DFT results

C6H6Br2N2O (P-1) by N12 (remark: doubtful) → harmonic average of the effective mass of holes over crystal directions 4.776 mₑ
CsIrS2 (P6_3/mmc, hexagonal) by r2SCAN → harmonic average of the effective mass of holes over crystal directions 0.843 mₑ, modulus of rigidity (Hill average) 43.22 GPa, VRH-averaged elastic modulus E 109.0 GPa, C11 164.9 GPa, C12 57.56 GPa
Cd2Mn2SSe3 (P1, triclinic), uniaxial [001] strain of +2.4% by TPSS → harmonic average of the effective mass of holes over crystal directions 0.634 mₑ, largest on-site spin moment 4.311 Bohr magnetons
ScSb3Se4Te2 (Cm, monoclinic), uniaxial [010] strain of -3% by LDA (remark: doubtful) → harmonic average of the effective mass of holes over crystal directions 0.397 mₑ
HgTl2PbBr4 (C2/m), -0.5% biaxial strain in the (100) plane by GLLB-SC → harmonic average of the effective mass of holes over crystal directions 0.583 mₑ
C30H36Br2N2S4 (P-1) by rVV10 (remark: doubtful: the gap is so narrow that the bands may be inverted) → harmonic average of the effective mass of holes over crystal directions 3.939 mₑ
magnesium indate (Cmce, orthorhombic) by LAK → harmonic average of the effective mass of holes over crystal directions 0.775 mₑ
B7NP6 (I-4m2), +3% biaxial strain in the (001) plane, other dimensions held by mBJ → harmonic average of the effective mass of holes over crystal directions 0.372 mₑ
Li2Bi2O2SSe (P4mm) by rev-vdW-DF2 (remark: doubtful) → harmonic average of the effective mass of holes over crystal directions 0.779 mₑ
Na3SeO4F (I4/mcm) by LDA (remark: doubtful) → harmonic average of the effective mass of holes over crystal directions 2.267 mₑ
Hf3ZrS5Se3 (P3m1, trigonal) by r2SCAN → harmonic average of the effective mass of holes over crystal directions 0.277 mₑ
SbAl3N4 (Cm, monoclinic) by PBEsol (remark: doubtful) → harmonic average of the effective mass of holes over crystal directions 0.952 mₑ
Sn3S2Se4 (P3m1, trigonal) by r2SCAN+D3(BJ) → harmonic average of the effective mass of holes over crystal directions 0.636 mₑ, ΔE relative to the P-3m1 ordered structure (33% unlike pairs) -0.272 meV per atom
HfPtS3Te (P3m1, trigonal), uniaxial [0001] strain of +3% by MN15-L (remark: doubtful) → harmonic average of the effective mass of holes over crystal directions 3.265 mₑ
alpha-silver gallate (R-3m, rhombohedral), uniaxial [0001] strain of +0.8% by WC (remark: doubtful) → harmonic average of the effective mass of holes over crystal directions 0.690 mₑ
C28H22O2S4 (P2_1/c, monoclinic), external pressure of 2 GPa by SCC-DFTB+LJ (tight binding) → harmonic average of the effective mass of holes over crystal directions 2.932 mₑ
BiMoN3 (Ama2, orthorhombic), uniaxial [100] strain of +2% by vdW-DF3-opt2 → harmonic average of the effective mass of holes over crystal directions 0.487 mₑ
MgMnSe2 (P-4m2, tetragonal), under biaxial strain of +2% in the (001) plane, other dimensions fixed by TASK → harmonic average of the effective mass of holes over crystal directions 0.519 mₑ, largest on-site spin moment 4.485 Bohr magnetons
zinc-blende aluminium nitride, external pressure of 6 GPa by HSE06 (remark: doubtful) → harmonic average of the effective mass of holes over crystal directions 0.665 mₑ
Ba4BiTe2I (I4/mmm, tetragonal) by LDA (remark: doubtful: the gap is so narrow that the bands may be inverted) → harmonic average of the effective mass of holes over crystal directions 0.229 mₑ
CrGaB2O6 (R-3, rhombohedral), uniaxial [0001] strain of +2.25% by PBEsol (remark: doubtful) → harmonic average of the effective mass of holes over crystal directions 4.132 mₑ
β-oxygen, (0001) in-plane biaxial strain of -1% by HSEsol (remark: doubtful) → harmonic average of the effective mass of holes over crystal directions 4.776 mₑ
HfSiC2 (P3m1) by PBEsol → harmonic average of the effective mass of holes over crystal directions 0.846 mₑ
La2SnI2 (R-3m) by TPSS (remark: doubtful: the gap is so narrow that the bands may be inverted) → harmonic average of the effective mass of holes over crystal directions 0.668 mₑ
LaAsO4 (I41/amd) by PBEsol (remark: doubtful) → harmonic average of the effective mass of holes over crystal directions 1.716 mₑ
Mo2S2SeTe (P3m1, trigonal), under biaxial strain of -3% in the (0001) plane, other dimensions fixed by LDA → harmonic average of the effective mass of holes over crystal directions 1.443 mₑ
ScWN3 (C2/m) by r2SCAN → harmonic average of the effective mass of holes over crystal directions 1.720 mₑ
Rb2TiWN4 (I-4, tetragonal), under biaxial strain of +2% in the (001) plane, other dimensions fixed by r2SCAN → harmonic average of the effective mass of holes over crystal directions 0.700 mₑ, elastic strain energy 5.980 meV per atom, mean biaxial stress (tension positive) 2.427 GPa
RbGaHf2O6 (P4/mmm, tetragonal), under biaxial strain of +4.5% in the (110) plane, other dimensions fixed by PBEsol (remark: doubtful) → harmonic average of the effective mass of holes over crystal directions 1.974 mₑ
BeCd3S4 (I-42m, tetragonal) by r2SCAN → harmonic average of the effective mass of holes over crystal directions 0.430 mₑ, modulus of rigidity (Hill average) 24.53 GPa, VRH-averaged elastic modulus E 65.76 GPa, C11 90.36 GPa, C12 58.50 GPa
Pb3Ge5Se2Te6 (Cm, monoclinic), uniaxial [100] strain of -0.5% by LAK (remark: doubtful) → harmonic average of the effective mass of holes over crystal directions 0.286 mₑ
C2H4P4 (Cc) by MS-B86bl → harmonic average of the effective mass of holes over crystal directions 2.517 mₑ